DFT results

Within r2SCAN+rVV10, a free-standing (111) slab of polar orthorhombic (Pca21) HfO₂ with 4 cation layers (polar direction c, 45 Å² surface cell with 1 F⁻ attached to the positive face and 1 O exchanged for F on the negative face) (remark: not checked against measurements) is found to have a ratio of mid-film to bulk polar displacement along the bulk polar direction of 101 %, a magnitude of the cation off-centring relative to the anions, parallel to the surface, at the centre of the film of 0.225 Å and a polar displacement of cations relative to anions at the film center, toward the positive surface of 0.184 Å. Within r2SCAN+rVV10, a free-standing (001) film of 8 cation layers cut from polar orthorhombic (Pca21) Hf0.5Zr0.5O2 (polar axis c, Hf and Zr in alternate planes, with 1 × (F⁻ added on the positive face and O replaced by F on the negative face) per 26 Å² cell) (remark: not checked against measurements) is found to have a ratio of mid-film to bulk polar displacement along the bulk polar direction of 109 %, a magnitude of the cation off-centring relative to the anions, parallel to the surface, at the centre of the film of 0.004 Å and a polar displacement of cations relative to anions at the film center, toward the positive surface of 0.315 Å. Within r2SCAN+rVV10, a free-standing (011) slab of polar orthorhombic (Pca21) ZrO₂ with 8 cation layers (bulk polarization along c, N in place of O on the positive termination and H⁺ bound to the negative one, 1 of each per 38 Å² cell) (remark: not checked against measurements) is found to have a ratio of mid-film to bulk polar displacement along the bulk polar direction of 102 %, a magnitude of the cation off-centring relative to the anions, parallel to the surface, at the centre of the film of 0.209 Å and a polar displacement of cations relative to anions at the film center, toward the positive surface of 0.209 Å.